First-principles data

Calculations on Co6NiTa2V2 in P3m1 (-3% biaxial strain in the (0001) plane) with DFT (r2SCAN) yield a cell parameter a of 3.857 Å, a unit-cell parameter c of 10.08 Å, a calculated density of 11.20 g cm⁻³, a ⟨d$_{NN}$⟩ of 2.347 Å, a d$_{min}$(Co–first shell) of 2.228 Å and a longest Co–neighbour distance in the first coordination sphere of 2.896 Å.

With DFT (r2SCAN), we obtain for Hg$_2$SSe in Pmmn (on the lattice of Cd2SSe) (remark: doubtful) a density of states N(E) averaged over approximately E$_F$ ± 0.2 eV of 0.419 states/eV per atom.

With DFT (PBEsol), we obtain for TiSeO in P3$_1$ an elastic modulus C$_{13}$ of 8.09 GPa, an elastic modulus C$_{33}$ of 35.69 GPa, an elastic modulus C$_{44}$ of 6.98 GPa, a polycrystalline Poisson's ratio ν (Hill average) of 0.333, an aggregate compressional wave velocity V$_P$ of 2.610 km/s and a shear sound speed (polycrystalline) of 1.308 km/s.

With WC, we obtain for LuB$_2$C$_2$ in P4/mbm (+3% shear strain between [110] and [001]) a density of states N(E) averaged over approximately E$_F$ ± 0.2 eV of 0.160 states/eV per atom.